Simulation summary

ordered In0.6Ga0.4P0.6As0.4 (11-20) (#160), 6.1 Å thick by LDA => electron affinity 4.88 eV
Pd4SnPbGe2 (#9) by LDA => volume 17.4 Å³ per atom
Zn3SSeTe (P3m1), neutral Zn vacancy (next to 4 Te), 36-atom cell, from the pure elements by PET-OMat-S (machine-learned potential) => formation energy 1.39 eV
ordered NiGe0.5Si0.5 (100) (#4), 9.2 Å thick by MACE-MPA-0 (machine-learned potential) => surface energy 0.72 J/m²
Pb2SnS2Te (11-20) (#156), 6.5 Å thick by HSE03 => ionization energy 4.57 eV
ZrO2 (P42/nmc), (100) surface, 9.0 Å film by LDA => electron affinity 2.49 eV; vs expt.: ZrO2 (phase not stated): electron affinity 2.4 eV
Sn2GeTe5Se, freestanding sheet by PBE (remark: doubtful) => work function 5.08 eV
InScGa2O6 (#146), Sc-site Ge (Ge_Sc), 1/4 substitution by r2SCAN+rVV10 => substitution energy 7.20 eV